According to r²SCAN+SOC, InZn2La4 (R-3m) has a formation enthalpy of -0.31 eV/atom.
According to MACE-MPA-0 (machine-learned potential), FeMn4 (I4/m) (remark: doubtful: it relaxed to a cell whose proportions differ from the given one's by over 8%) has a formation enthalpy of 0.02 eV/atom.
According to MACE-MPA-0+D3(BJ) (machine-learned potential), Al2Ga2BAs5 (P1) (P1 order with 63% unlike pairs) has a formation enthalpy of -0.20 eV/atom.
According to SevenNet-l3i5 (machine-learned potential), tantalum(IV) telluride (R-3m) (remark: doubtful: it includes the strain energy of another functional's geometry) has a formation enthalpy of -0.35 eV/atom.
At the PBEsol level, CoWGe (Pnma) shows a formation enthalpy of -0.08 eV/atom.
At the SOGGA level, AlIrBa2 (R3m) shows a formation enthalpy of -0.30 eV/atom.
At the PBEsol level, Al5CuIrNb (P3m1) shows a formation enthalpy of -0.35 eV/atom.
At the MACE-MPA-0 (machine-learned potential) level, ScBaB2O6 (R-3) shows a formation enthalpy of -2.90 eV/atom.